Simulation summary

Crystal  Functional  Remark  log10 of the high-pressure-limit unimolecular rate constant k∞ in s⁻¹ at 200 °C  log10 of the high-pressure-limit unimolecular rate constant k∞ in s⁻¹ at 300 °C  log10 of the high-pressure-limit unimolecular rate constant k∞ in s⁻¹ at 400 °C
gas-phase reaction GeH3(OiPr) → GeH2 + iPrOH  transition-state theory on ωB97M(2)//PBE0-D3(BJ)  not checked against measurements  -12.9  -8.3  -5.1
gas-phase reaction La(OEt)3 → La(OH)(OEt)2 + C2H4  transition-state theory on PBE0-D3(BJ)  not checked against measurements  -16.5  -11.2  -7.5
gas-phase reaction TiEtCl3 → TiHCl3 + C2H4  transition-state theory on r2SCAN-D4//PBE0-D3(BJ)  not checked against measurements; the saddle lies below the separated products  -3.3  -0.5  1.5
the gas-phase reaction ZnH(NMe2) → Zn + HNMe2  transition-state theory on ωB97M-V//PBE0-D3(BJ)  not checked against measurements; spin-contaminated  -14.7  -9.7  -6.3
gas-phase reaction Li(OEt) → Li(OH) + C2H4  transition-state theory on ωB97M(2)//PBE0-D3(BJ)  not checked against measurements  -13.7  -8.9  -5.6
gas-phase reaction Si(tBu)(OMe)3 → SiH(OMe)3 + Me2C=CH2  transition-state theory on r2SCAN-D4//PBE0-D3(BJ)  not checked against measurements  -23.0  -16.8  -12.4
the gas-phase reaction SiH2Cl2 → SiCl2 + H2  transition-state theory on ωB97M-V//PBE0-D3(BJ)  not checked against measurements  -20.5  -14.5  -10.3
gas-phase reaction Hf(NEtMe)(OMe)3 → HfH(OMe)3 + MeN=CHMe  transition-state theory on PBE0-D3(BJ)  not checked against measurements; the saddle lies below the separated products  -6.5  -3.2  -0.8